First-principles data

Within PBEsol on rescaled r²SCAN geometries, the Rh-O pair (Rh on Cu's site and interstitial O) in Cu (space group Fm-3m) (108-site supercell) (remark: not checked against measurements) is found to have a binding energy of the lowest-energy configuration found (positive = attractive) of -0.008 eV.

Within PBEsol on rescaled r²SCAN geometries, the Ti-H pair (Ti on Al's site and interstitial H) in aluminum (Al) (space group Fm-3m, #225) (108-site supercell, 3.42 Å apart, sharing 2 host neighbours, H beside 4 Al) (remark: not checked against measurements; takes r2SCAN's k-mesh correction, which is too large for this functional; may not be converged with the k-mesh) is found to have an Eb (positive if bound) of 0.023 eV.